Simulation summary

| Crystal | Space group | Functional | Remark | ΔE_f [eV per atom] | measured |
|---|---|---|---|---|---|
| ZrTiS4 | P-4m2 | MACE-MPA-0 (machine-learned potential) | - | -1.12 | - |
| Na2Zn2SiSe | #99 | r2SCAN | doubtful: it includes the strain energy of another functional's geometry | -0.44 | - |
| Pb5C3Ge2 | #160 | PBEsol | - | 1.09 | - |
| AgCuGa2O4 | #187 | r2SCAN | doubtful: it includes the strain energy of another functional's geometry | -1.49 | - |
| Bi2SbS3 | #164 | LDA | - | -0.21 | - |
| NbC | P-6m2 | PET-MAD-S 1.6 (machine-learned potential) | - | -0.34 | NbC (fcc, Fm-3m): formation enthalpy -139.8 kJ/mol (298 K) |
| SrCa2MgPb2 | #31 | PBE | - | -0.43 | - |
| luzonite-type In3GaAs4 | #215 | PBEsol | - | -0.21 | - |